ωB97X-D3(BJ) run on gaseous PhCOOH, name: benzoic acid finished: minimum C-O bond length = 1.208 Å, greatest internuclear distance among the carbon–oxygen bonds = 1.354 Å, O–H bond length = 0.970 Å, minimum C-C bond length = 1.393 Å, max. bond length d(C-C) = 1.494 Å, C–H bond length = 1.093 Å